Task: estimate the transition-state theory with Eckart tunneling on ωB97M-V//ωB97X-D3(BJ) result for the gas-phase protolysis Ru(OH)Cl3 + H2O → Ru(OH)2Cl2 + HCl (remark: this method missed its lab check on rates).
Answer: log10 P_rxn (per collision, T = 100 °C, high-pressure limit) -5.1, log10 P_rxn (per collision, T = 200 °C, high-pressure limit) -5.0, log10 P_rxn (per collision, T = 300 °C, high-pressure limit) -4.9 and log10 P_rxn (per collision, T = 400 °C, high-pressure limit) -4.8

Task: estimate the r2SCAN+rVV10 result for the reaction B-N + CH3OH → B-OCH3 + H-N of one molecule with one B-N bond in amorphous Si28B24N54C8H10 cell representing SiBCN with 8 at.% H (local geometry of one site picked for a low-energy final state: 1.47 Å bond from the attacked B (3 N ligands) to the leaving N (bound to 3 B, angles to the bond 96° and 118°)) (remark: the glass is a bond-switching model; this glass's gap and easiest reactions may be those of defects; the molecule splits at another bond first; the attacked bond doesn't fully break).
Answer: ΔZPE of reaction (vs. free molecule + bare glass) 0.11 eV

Task: estimate the HSE06 ΔSCF on r2SCAN geometries result for an In atom (with a share of the trapped electrons; neighbours O at 2.20, 2.21, 2.28, 2.36 and 2.38 Å; nearest metal In at 2.85 Å; 2.12 Å from the defect) at an O vacancy holding one H (charge -1; as H on metal; the missing O was bonded to 2 In and 2 Zn; nearest metals In at 2.0 Å, Zn at 2.0 Å, In at 2.1 Å, Zn at 2.3 Å and Ga at 3.4 Å) in amorphous In-Ga-Zn oxide (In:Ga:Zn = 2:1:2) (remark: not checked against measurements; a learned potential made the glass; it may ionize in a larger cell; metals trap two of the electrons, and in HSE06 such forms are almost never as stable as charge +1; without the cell's charged background, about 0.2 eV higher per unit of positive charge).
Answer: ΔEB(In 3d) with respect to the pristine-film In average -0.42 eV

Q: What does PBEsol ΔSCF on r2SCAN+rVV10 geometries give for a C atom (bonded to 3 H and C; one of 3 alike) of intact adsorbed GaEt3 on bare GaAs(110) (coverage 0.74 per nm²) (remark: its lab check passed, but had no case like this; at best metastable, as a reacted form is lower)?
A: The BE(C 1s) relative to E_vac of the surface prior to adsorption (single-line experimental calibration) is 289.08 eV.

Q: What does HSE06-D3(BJ)//r2SCAN+rVV10 give for the reaction O-H* + SiMe3(NHSiMe3) + MeNH2 → O-SiMe3* + SiMe3(NH2) + MeNH2 (first ligand exchange) on α-cristobalite SiO2(101) at a hydroxyl coverage of 4.9 nm⁻² (one OH per silanol Si) (periodic cell with a 1.63 nm² cross section) (remark: not checked against measurements)?
A: The joint adsorption energy of both molecules before reaction, negative if bound is -1.81 eV, the energy of the separated products relative to the separated reactants is -0.79 eV and the final-state energy with the by-product desorbed, referenced to the isolated reactants (best site found) is -0.88 eV.

Q: What does DD-PBE0 on HSE06 geometries give for the F_{O}-In_{Hf} complex in monoclinic HfO2 (space group P21/c) (charge +1, spin 1/2, on the O site with 3 Hf at a mean 2.08 Å, about C1 symmetry, nucleus: In with 6 O at 2.09 to 2.31 Å and 1 F at 2.38 Å, part of the defect, 2.2 Å from the atom with the most spin) (remark: the isotropic part lacks core polarization)?
A: The isotropic hyperfine coupling constant a_iso for ¹¹⁵In is -81.9 MHz and the axial hyperfine parameter b for indium-115 (with A∥ = a + 2b) is -1.51 MHz.

Task: estimate the DD-PBE0 on HSE06 geometries result for F incorporated on the C sublattice adjacent to vanadium incorporated on the Si sublattice in 4H-SiC (4H polytype, charge +1, spin 3/2, on the hexagonal site of C and the quasi-cubic site of Si, about C1 symmetry, nucleus: V with 3 C at 2.00 to 2.04 Å and 1 F at 2.05 Å, part of the defect and with the most spin) (remark: transition-metal guests' couplings missed their lab check; this charge is never the stable one; a state with opposed spins is lower; the ground state is unsure; the orbital term is left out, and may be large).
Answer: isotropic hyperfine constant a_iso of vanadium-51 -38.9 MHz and b(⁵¹V) (A∥ = a + 2b) 14.4 MHz

Q: What does G₀W₀@r2SCAN + r2SCAN relaxation energies give for Au_{Ti} in rhombohedral BaTiO3 (space group R3m) (remark: spin-orbit coupling matters here, and is left out; less sure for a partly filled d or f shell; a charge may not be stable; the host's gap is unsure; not converged with the cell's size; not checked against measurements)?
A: The (+1/0) CTL above the VBM is 1.65 eV.

Task: estimate the RPBE//rev-vdW-DF2 result for the reaction 5 MoH2Cp2(g) + 6 SiH2I2(g) → Mo5Si3(s) + 10 CpH(g) + 3 SiI4(g) + 6 H2(g) (remark: this method missed its lab check, putting depositions too far uphill).
Answer: electronic reaction energy ΔEr -3.28 eV, ΔG_rxn (200 °C, each gas at 1 bar) -8.32 eV, ΔG_rxn (300 °C, each gas at 1 bar) -9.41 eV and ΔG_rxn (400 °C, each gas at 1 bar) -10.47 eV

Task: estimate the PBEsol on HSE06 geometries result for Zr on La's site in hexagonal La2O3 (space group P-3m1) (charge 0, spin 1/2, about Cs symmetry, nucleus: O with 1 Zr at 2.15 Å and 3 La at 2.32 to 2.37 Å, 2.15 Å from the atom with the most spin) (remark: this charge is never the stable one).
Answer: ¹⁷O hyperfine coupling (Axx + Ayy + Azz)/3 -2.88 MHz, anisotropic ¹⁷O hyperfine coupling constant b (A∥ = a + 2b) -5.20 MHz and site spin magnetisation (Voronoi-cell integration) 0.064 electrons

Q: What does r2SCAN on HSE06 geometries give for the Mn_{Ga}-Sc_{Ga} complex in wurtzite GaN (charge +2, spin 1, about Cs symmetry, nucleus: Mn with 4 N at 1.78 to 1.81 Å, part of the defect and with the most spin) (remark: not checked against measurements)?
A: The CQ(⁵⁵Mn) is 8.07 MHz.

Task: estimate the RPBE//r2SCAN+rVV10 result for the removal of one surface atom as GeO(g) on Cl-terminated Ge(100)-(2×1) (one Cl on each dimer atom) after adsorption of 12.5 O per nm² (lateral cell area of 1.28 nm²) (remark: not checked against measurements; a rebuilt layer, which a real surface needn't reach; an upper bound).
Answer: E_removal (easiest site found, any ligands from the surface) 2.34 eV

Q: What does r2SCAN give for Sb substituted at the Ni position in non-crystalline Ni60Nb40 (site-averaged) (remark: not checked against measurements; a learned potential made the glass; only 2 sites gave a value)?
A: The substitution energy with bulk Sb and bulk Ni as reference states is 0.61 eV.

Q: What does r2SCAN molecular dynamics give for the recoil ejection of Cu from the surface of initially clean Cu(111) with 27.3 H atoms added per nm² (θ = 0° kick along the outward normal to Cu, anchored by 9 Cu-Cu and 4 Cu-H bonds, 0.98 Å below the highest atom, 0.66 nm² cell, 0 K) (remark: this method missed its lab check on differences between elements' cohesive energies; may be off, as the trajectory didn't conserve energy well; it probably has to squeeze past another atom)?
A: The critical recoil energy for the Cu to be ejected as CuH is 5.87 eV.

Q: What does rev-vdW-DF2 give for decomposition of SiH2Cl2* to SiHCl2* + H* on Co/Si-terminated CoSi(100) preloaded with 1.9 (Cp)/nm² (simulation cell of 1.56 nm² in the surface plane) (remark: this method missed its lab check on clean surfaces' barriers; the clean surface's value is doubtful; the clean surface's cell may differ in width)?
A: The transition-state destabilisation relative to the clean surface, both energies referenced to the gas (positive = less stable) is -0.25 eV.

Task: estimate the transition-state theory with Eckart tunneling on ωB97M-V//ωB97X-D3(BJ) (ωB97X-V for some structures) result for the gas-phase protolysis RuOF4 + HCOOH → RuO(HCOO)F3 + HF (remark: this method missed its lab check on rates; overstated, as the saddle lies below the reactants).
Answer: log10 P_rxn (per collision, T = 100 °C, high-pressure limit) -2.6, log10 P_rxn (per collision, T = 200 °C, high-pressure limit) -3.1, log10 P_rxn (per collision, T = 300 °C, high-pressure limit) -3.4 and log10 P_rxn (per collision, T = 400 °C, high-pressure limit) -3.6